Calculated properties

## diamond-cubic germanium in Fd-3m, Ga_Ge–P_Ge, at the experimental lattice parameters, charge state 0
r2SCAN results
remark: such values missed their lab check; one k-point can split like atoms by about 0.3 eV
average change in germanium 2p binding energy from its perfect-crystal value for 3 atoms 3.0 Å from the defect center (initial-state approximation): 0.41 eV
average change in germanium 2p binding energy from its perfect-crystal value for 3 atoms 3.1 Å from the defect center (initial-state approximation): -0.32 eV
average change in germanium 2p binding energy from its perfect-crystal value for 5 atoms 4.1 Å from the defect center (initial-state approximation): 0.07 eV
average change in germanium 2p binding energy from its perfect-crystal value for 2 atoms 4.2 Å from the defect center (initial-state approximation): -0.08 eV
average change in germanium 2p binding energy from its perfect-crystal value for 3 atoms 5.0 Å from the defect center (initial-state approximation): 0.08 eV